Computed values

wurtzite GaN in P63mc, vacancy of N, charge 0, spin 1/2, about Cs symmetry, nucleus: Ga with 4 N at 1.94 to 1.96 Å, 6.05 Å from the atom with the most spin, mean of 2 alike by PBEsol on HSE06 geometries (remark: the isotropic part lacks core polarization) -> isotropic ⁶⁹Ga hyperfine coupling a 32.2 MHz, axial ⁶⁹Ga hyperfine coupling b (A∥ = a + 2b) 2.20 MHz
InGaZnO4 in P2/m, O_i–Mg_Zn pair, Ga and Zn ordered in rows, charge +1, spin 1/2, about Cs symmetry, nucleus: Ga with 5 O at 1.86 to 2.21 Å, 3.57 Å from the atom with the most spin, mean of 2 alike by DD-PBE0 on HSE06 geometries (remark: the isotropic part lacks core polarization) -> isotropic ⁶⁹Ga hyperfine coupling a -4.32 MHz, axial ⁶⁹Ga hyperfine coupling b (A∥ = a + 2b) 0.32 MHz
beta-Ga2O3 in C2/m, Mn on Ga's site, charge 0, spin 2, on the Ga site with 6 O at a mean 2.00 Å, about C1 symmetry, nucleus: Ga with 4 O at 1.83 to 1.87 Å, 3.28 Å from the atom with the most spin, mean of 2 alike by DFT-HSE06 (remark: the isotropic part lacks core polarization) -> isotropic ⁶⁹Ga hyperfine coupling a 6.57 MHz, axial ⁶⁹Ga hyperfine coupling b (A∥ = a + 2b) 0.71 MHz
GaP, O_P center, charge 0, spin 1/2, about C3v symmetry, nucleus: Ga with 4 P at 2.36 Å, 3.87 Å from the atom with the most spin, mean of 3 alike by DD-PBE0 on HSE06 geometries (remark: the isotropic part lacks core polarization) -> isotropic ⁶⁹Ga hyperfine coupling a 111 MHz, axial ⁶⁹Ga hyperfine coupling b (A∥ = a + 2b) 4.86 MHz